Simulation summary

The (100) facet of tetragonal GaIn₂As₃ [No. 119] (film thickness 8.4 Å) was studied in PBEsol, where its surface energy γ equals 0.6 J/m^2.
The (110) facet of cubic H₄NBr [No. 215] (film thickness 11.2 Å) was studied in PET-OMAD-S+D3(BJ) (machine-learned potential), where its surface energy γ equals 0.3 J/m^2.
Within r²SCAN, the (001) facet of tetragonal Au₂Mn [No. 139] (film thickness 13.0 Å) (remark: doubtful: it includes the strain energy of another functional's geometry) is found to have a surface energy γ of 1.3 J/m^2.
Within rigid-ion Morse (force field), the (100) surface of alpha-PbO2-type SnO2 [Pbcn] (4.7 Å film) is found to have a surface energy γ of 2.6 J/m^2.
The (110) facet of cubic Zn₂PdAu [No. 225] (film thickness 8.8 Å) was studied in PBE, where its surface energy γ equals 0.9 J/m^2.
Within PET-OMat-S (machine-learned potential), the (100) facet of orthorhombic ordered TaAs₀.₅P₀.₅ [No. 44] (film thickness 5.1 Å) is found to have a surface energy γ of 2.3 J/m^2.
The (11-20) facet of hcp Hf (film thickness 4.8 Å) was studied in PBE, where its surface energy γ equals 1.8 J/m^2.
The (11-20) facet of trigonal Si₂CGe [No. 156] (film thickness 6.8 Å) was studied in PBE (remark: doubtful: it includes the strain energy of another functional's geometry), where its surface energy γ equals 0.2 J/m^2.
Within PBE, the (11-20) facet of trigonal Al₂NP [No. 156] (film thickness 7.0 Å) is found to have a surface energy γ of 0.3 J/m^2.
The (100) facet of CrB-type CaSi (film thickness 9.0 Å) was studied in PBEsol, where its surface energy γ equals 1.1 J/m^2.
The (100) facet of rutile GeO₂ [No. 136] (film thickness 11.2 Å) was studied in r²SCAN (remark: doubtful: it includes the strain energy of another functional's geometry), where its surface energy γ equals 1.2 J/m^2.
Within PBEsol, the (0001) facet of C40 TaGe₂ (film thickness 6.7 Å) is found to have a surface energy γ of 2.1 J/m^2.